monoclinic GeSc2Sn in P21/m, no. 11 was studied in DFT (r2SCAN), where its R at λ = 450 nm equals 45 %, its R at λ = 550 nm equals 44 %, its R at λ = 633 nm equals 45 % and its R at λ = 650 nm equals 44 %. Within DFT (r2SCAN), cubic Ag4InSc in F-43m, no. 216 is found to have a R at λ = 450 nm of 67 %, a R at λ = 550 nm of 68 %, a R at λ = 633 nm of 71 % and a R at λ = 650 nm of 72 %. rhombohedral La3Pt2 in R-3, no. 148 was studied in DFT (r2SCAN), where its R at λ = 450 nm equals 39 %, its R at λ = 550 nm equals 56 %, its R at λ = 633 nm equals 63 % and its R at λ = 650 nm equals 64 %. orthorhombic LaNRu2Sb in Cmcm, no. 63 was studied in DFT (r2SCAN), where its R at λ = 450 nm equals 48 %, its R at λ = 550 nm equals 49 %, its R at λ = 633 nm equals 51 % and its R at λ = 650 nm equals 50 %.